Calculated properties

orthorhombic V12Si3As in Pmmm, orthorhombic by r²SCAN => bulk modulus 208 GPa